Calculated properties

Task: estimate the r2SCAN result for Sc2MgIr2 (Immm).
Answer: lightness (L*) 75, CIELAB a* 0.00, yellowness (b*) 2 and C* 2

Q: What does r2SCAN give for BaMg9Ga2 (I4_1/amd)?
A: The lightness (L*) is 89, the CIELAB a* is 0.00, the yellowness (b*) is -2 and the C* is 2.

Q: What does r2SCAN give for ordered Hf0.5Ti0.5Ir3 (P4/mmm)?
A: The lightness (L*) is 80, the CIELAB a* is -4, the yellowness (b*) is -6 and the C* is 7.

Q: What does r2SCAN give for ScGaAl6 (Cmmm)?
A: The lightness (L*) is 90, the CIELAB a* is -1, the yellowness (b*) is -1 and the C* is 1.

Q: What does r2SCAN give for ordered In0.2Ga0.4Al0.4 (P4/mbm)?
A: The lightness (L*) is 97, the CIELAB a* is 0.00, the yellowness (b*) is 0.00 and the C* is 0.00.

Task: estimate the r2SCAN result for Zr3Ni2Ge4 (C2/m).
Answer: lightness (L*) 77, CIELAB a* -1, yellowness (b*) 4 and C* 4

Task: estimate the r2SCAN result for Pr2Mn3Cu9As7 (P-6).
Answer: lightness (L*) 77, CIELAB a* 0.00, yellowness (b*) 2 and C* 2

Task: estimate the r2SCAN result for Sc2Ni4AlSi3 (P-4m2).
Answer: lightness (L*) 72, CIELAB a* 0.00, yellowness (b*) 2 and C* 2

Task: estimate the r2SCAN result for Ti2MnCu (P4/mmm).
Answer: lightness (L*) 75, CIELAB a* 4, yellowness (b*) 2 and C* 4

Task: estimate the r2SCAN result for V2IrN (R-3m).
Answer: lightness (L*) 83, CIELAB a* 4, yellowness (b*) -2 and C* 5

Q: What does r2SCAN give for La2Ir3CuGa4 (P-4m2)?
A: The lightness (L*) is 79, the CIELAB a* is -3, the yellowness (b*) is 1 and the C* is 4.

Task: estimate the r2SCAN result for LiPuN2 (I4_1/amd).
Answer: lightness (L*) 60, CIELAB a* -2, yellowness (b*) -1 and C* 2

Q: What does r2SCAN give for CaIrGa4 (Cmcm)?
A: The lightness (L*) is 83, the CIELAB a* is 0.00, the yellowness (b*) is 4 and the C* is 4.

Q: What does r2SCAN+rVV10 give for BaPtAs2 (Cm)?
A: The lightness (L*) is 72, the CIELAB a* is 0.00, the yellowness (b*) is 1 and the C* is 1.

Q: What does r2SCAN+rVV10 give for Y3As2Te (P-3m1)?
A: The lightness (L*) is 59, the CIELAB a* is 2, the yellowness (b*) is -8 and the C* is 9.

Task: estimate the r2SCAN result for LaY2Cu4Ga2 (C2/m).
Answer: lightness (L*) 82, CIELAB a* 0.00, yellowness (b*) 15 and C* 15

Q: What does r2SCAN give for CaPd2Ge (Pnma)?
A: The lightness (L*) is 76, the CIELAB a* is -3, the yellowness (b*) is 4 and the C* is 5.

Task: estimate the r2SCAN result for HoRh2B2C (I4/mmm).
Answer: lightness (L*) 76, CIELAB a* 0.00, yellowness (b*) -1 and C* 1

Task: estimate the r2SCAN result for ZrPd5Au6 (Immm).
Answer: lightness (L*) 80, CIELAB a* 2, yellowness (b*) 0.00 and C* 2

Task: estimate the r2SCAN result for C15 PrFe2 (Fd-3m).
Answer: lightness (L*) 81, CIELAB a* 4, yellowness (b*) 4 and C* 6

Q: What does r2SCAN give for ZnAl4 (R-3m)?
A: The lightness (L*) is 95, the CIELAB a* is -1, the yellowness (b*) is -1 and the C* is 1.

Task: estimate the r2SCAN result for NbPd4Au (C2/m).
Answer: lightness (L*) 81, CIELAB a* 2, yellowness (b*) -3 and C* 4

Q: What does r2SCAN give for CaLaIrCu (Amm2)?
A: The lightness (L*) is 78, the CIELAB a* is -2, the yellowness (b*) is 10 and the C* is 10.

Task: estimate the r2SCAN result for Ti2PbC (P63/mmc).
Answer: lightness (L*) 75, CIELAB a* 2, yellowness (b*) 2 and C* 3

Q: What does r2SCAN give for MgFe3Rh4 (R-3m)?
A: The lightness (L*) is 82, the CIELAB a* is -1, the yellowness (b*) is -2 and the C* is 2.

Q: What does r2SCAN give for LaMg5P4 (P-3m1)?
A: The lightness (L*) is 58, the CIELAB a* is -1, the yellowness (b*) is -6 and the C* is 6.

Q: What does r2SCAN give for Co2Ni4Cu (R-3m)?
A: The lightness (L*) is 84, the CIELAB a* is 2, the yellowness (b*) is 1 and the C* is 2.

Task: estimate the r2SCAN+rVV10 result for ZrCl (P-3m1).
Answer: lightness (L*) 75, CIELAB a* -10, yellowness (b*) 16 and C* 19

Q: What does r2SCAN give for Ni2PdSi (Cmcm)?
A: The lightness (L*) is 79, the CIELAB a* is 2, the yellowness (b*) is 6 and the C* is 6.

Q: What does r2SCAN give for Pb4ZrSb3O13 (R3m)?
A: The lightness (L*) is 42, the CIELAB a* is -1, the yellowness (b*) is -5 and the C* is 5.

Q: What does r2SCAN give for LaY6In (P4/mmm)?
A: The lightness (L*) is 78, the CIELAB a* is 1, the yellowness (b*) is 3 and the C* is 3.

Task: estimate the r2SCAN result for alpha-DyAl3.
Answer: lightness (L*) 82, CIELAB a* 0.00, yellowness (b*) -1 and C* 1